Computed values

monoclinic Ta2SbAsO10 (space group Pm, #6), at 10 gigapascals | GGA-PBE (remark: doubtful) | density of states within about 0.4 eV of the Fermi level 0.050 states/eV per atom
YFe3GaBi (space group P-6m2) | WC (remark: not the ground state) | density of states within about 0.2 eV of the Fermi level 0.905 states/eV per atom | spin polarisation near the Fermi level -13.63 % | largest spin moment on one atom 1.917 μB
orthorhombic LaY3N4 (space group Cmmm, #65), biaxial ε_∥ = -2%, (001) plane | PET-OMAD-S (machine-learned potential) | volume 14.9 Å³/atom
Pt2Ni2SiGe3 (space group Pm), -0.5% uniaxial strain along [001] | GGA-PBEsol | density of states within about 0.2 eV of the Fermi level 0.360 states/eV per atom | energy relative to the unstrained cell 0.176 meV/atom | uniaxial stress, positive in tension -0.633 GPa